Computed values

With r2SCAN+rVV10, we obtain for tetragonal CdCl4Cs2I2 in No. 123 a crystal density of 3.44 g/cm^3, an energy relative to the most stable decomposition products of 44 meV atom⁻¹ and a cohesive energy of the solid of 2.74 eV per atom. With DFT-r2SCAN, we obtain for cubic AgGdTl6 in No. 225 a net magnetic moment μ of 0.00 Bohr magnetons per atom. With DFT-r2SCAN, we obtain for monoclinic O3Sb2Se2Sr2 in No. 5 a formation enthalpy of -1.82 eV per atom. With DFT-r2SCAN, we obtain for hexagonal Nb3O6Sc in No. 193 a mean atomic volume of 11.9 Å3/atom.